C1b NiMnSb, Pt-on-Ni substitution, substitution level 1/8
functional: PBEsol
a-axis length: 5.864 Å
average nearest-neighbor distance at the 8-coordinate dopant site: 2.623 Å
per-atom volume change ΔV/V0: 2.255 %

ordered Ba0.5Ca0.5S(11-20) surface (P6_3/mmc), 6.2 Å thick film
functional: HISS
CBM depth below vacuum: 1.59 eV

In2GaAl2N5 (F222)
functional: revM06
theoretical electronic band gap: 3.93 eV

Nb4InTe4Se4 (F-43m)
functional: r2SCAN
theoretical electronic band gap: 0.00 eV

Ba2Ru3O10 (P-1), neutral H interstitial, 30-atom cell
functional: HSE06
density of states within about 0.4 eV of the Fermi energy: 0.277 states/eV per atom

CaMg2PAs (P3m1), neutral P antisite on the As site, 45-atom cell, μi = μi(pure element)
functional: r2SCAN+D4
remark: doubtful: it includes the strain energy of another functional's geometry
formation enthalpy: 0.00 eV

L12 Pt3Ag, Si-on-Ag substitution, substitution level 1/8
functional: r2SCAN+SOC
density of states within about 0.4 eV of the Fermi energy: 0.821 states/eV per atom

Y6CoCu5 (Immm), (001) surface, 14.4 Å film
functional: HSE06
theoretical electronic band gap: 0.00 eV